Formula; Case; Method; Remark; Core-level C 1s binding-energy shift (relative to interstitial C at charge +4) [eV]
baddeleyite (ZrO2); Nb_{Zr}–C_{O} center, charge -1, on the O site with 4 Zr at 2.15 to 2.27 Å, atom: C with 1 Nb at 1.93 Å and 3 Zr at 2.20 to 2.28 Å, part of the defect; HSE06 ΔSCF on r2SCAN geometries; such values missed their lab check; -11.61